Compound & Symmetry & Case & Theory & Ionization energy [eV] & lab value \\
\hline
Sc$_4$In$_2$O$_9$ & P$\bar{3}$c1 & (01$\bar{1}$2) slab & r2SCAN & 5.8 & - \\
NaBi$_4$Cu$_3$W$_8$O$_{32}$ & P$\bar{1}$ & (013) slab & r2SCAN & 5.6 & - \\
alpha-MnMoO$_4$ & - & (110) slab & r2SCAN+U+rVV10 & 5.8 & - \\
chalcostibite CuSbS2 & Pnma & (001) surface & r2SCAN+rVV10 & 4.4 & CuSbS2 (Pnma): ionisation energy = 4.98 eV (XPS) \\